DFT results

## ordered AlTa0.5Nb0.5O4 [Immm]
HSE06+BSE results
binding energy of the lowest direct exciton: 0.600 eV

## CsRb2MgCl5 [Immm]
HSE06+BSE results
binding energy of the lowest direct exciton: 0.905 eV
refractive index at 589 nm with excitons: 1.741